Task: estimate the a thermal average over PBEsol's bands (fitted to HSE06's) result for wurtzite ZnO [P63mc, hexagonal] (carriers: electrons).
Answer: conduction-band conductivity mass m*σ based on HSE06 band energies 0.260 m0